DFT results

[PBE] AlIn2PSb2 (P3m1, trigonal) (remark: doubtful: it includes the strain energy of another functional's geometry): ΔEf = -0.1 eV atom⁻¹
[HSE06@PBE] BaO3Se (P21/m, monoclinic), (010) facet, 8.5 Å thick: E_vac − E_CBM = 1.9 eV
[HSE06@PBE] ordered Sr0.5Ca0.5MgO4 (P-1, triclinic): calculated bandgap energy = 5.3 eV
[PBEsol] Hf2TiC3 (P-3m1): D(E) averaged from about 0.2 eV below to about 0.2 eV above EF = 0.147 states/eV per atom, modulus of rigidity (Hill average) = 185.0 GPa, Hill Young's modulus EH = 447.0 GPa, elastic stiffness constant C11 = 496.2 GPa, elastic stiffness constant C12 = 128.7 GPa, elastic stiffness constant C13 = 143.1 GPa
[r²SCAN] Z-phase CrNNb, (100) facet, 6.0 Å thick: D(E) averaged from about 0.2 eV below to about 0.2 eV above EF = 0.744 states/eV per atom
[PET-MAD-S 1.6+D3(BJ) (machine-learned potential)] BiSbSe3 (R3m, rhombohedral): bulk modulus B0 = 36 GPa
[HSE06@PBE] wurtzite SZn, (11-20) facet, 5.7 Å thick: E_vac − E_CBM = 3.0 eV; vs measured: SZn (phase not stated): electron affinity = 3.82 eV (300 K)
[PBE] As2In4NP (P1, triclinic), Ge_N defect, 1 in every 4 substituted (remark: doubtful: the average over energy may be far from the value at the Fermi level itself, and can even change the other way): D(E) averaged from about 0.4 eV below to about 0.4 eV above EF = 0.162 states/eV per atom
[PBEsol] willemite-II N4Si3, O_N defect, 1 in every 16 substituted: substitution energy = 0.8 eV
[PBEsol] orthorhombic GeMgN2, (010) facet, 16.6 Å thick: surface energy per unit area = 1.8 J m-2
[PBE0@PBE] ordered Hf0.5Zr0.5O2 (I41/a, tetragonal), (110) facet, 5.4 Å thick: calculated bandgap energy = 5.5 eV
[revPBE] TiMo (Cmmm): volume = 16 Å³/atom
[LDA] Al4InN6Sc (Cm, monoclinic): ΔEf = -1.5 eV atom⁻¹
[rev-vdW-DF2] ordered MoS1.25Se0.25Te0.5 (Cm, monoclinic), free-standing 2D crystal, 2 ML (remark: doubtful): VBM depth below vacuum = 4.6 eV
[PBE] CuInNa2P2 (P-4m2, tetragonal): ΔEf = -0.3 eV atom⁻¹
[rev-vdW-DF2] Cu3Au-type Ir3V, (111) facet, 11.0 Å thick: D(E) averaged from about 0.2 eV below to about 0.2 eV above EF = 0.845 states/eV per atom
[PBEsol] β-Ag2Te (P21/c), (010) surface, 4.4 Å film: calculated Eg^dir = 0.259 eV
[r²SCAN] PtCuTeS (I-4m2) (remark: doubtful: the cell and its end members may not have kept one structure): PtCuTe2–PtCuS2 mixing energy (P4/mmm endmembers as reference) = 71.25 meV per atom
[LDA] CaF2-type NiSi2, Bi_Si defect, dopant: Bi, 25%: D(E) averaged from about 0.4 eV below to about 0.4 eV above EF = 0.424 states/eV per atom
[AM05] ordered Mg0.8Cd0.2Se (R3m, rhombohedral), (11-20) facet, 4.3 Å thick: E_vac − E_CBM = 3.1 eV
[PBE] Co2HfSi2 (I4/mmm, tetragonal): D(E) averaged from about 0.2 eV below to about 0.2 eV above EF = 0.488 states/eV per atom
[r2SCAN+rVV10] rock-salt ZrC (Fm-3m) (remark: doubtful: it includes the strain energy of another functional's geometry): ΔEf = -1.1 eV atom⁻¹; vs measured: formation enthalpy = -197 kJ/mol (fcc metal sublattice, 298 K)
[MACE-MPA-0 (machine-learned potential)] Ba4HfTiZr2O12 (I4/mmm): modulus of rigidity (Hill average) = 90.72 GPa, Hill Young's modulus EH = 227.8 GPa, maximum phonon frequency at Γ (simulation cell) = 783.4 cm^-1, Ba2HfZrO6–Ba2TiZrO6 mixing energy (P4/mmm endmembers as reference) = 0.403 meV per atom, Poisson's ratio νH in the Hill approximation = 0.256, longitudinal wave velocity of the polycrystalline aggregate = 6.526 km s⁻¹
[PBEsol] CoSiTi (P-62m, hexagonal), (10-10) facet, 20.6 Å thick: work function = 4.0 eV